First-principles data

tetrataenite (NiFe) was studied in DFT (LDA), where its density of states within about 0.2 eV of the Fermi level equals 0.641 states/eV per atom, its mean Fermi velocity equals 4.763 10⁵ m/s, its spin polarisation near the Fermi level equals -52.11 % and its largest spin moment on one atom equals 2.765 μB. In experiments on Fe0.5Ni0.5 (alloy, Fm-3m), the ordered moment is 2.54 μB (single crystal, for Fe, 300 K, disordered, neutron scattering).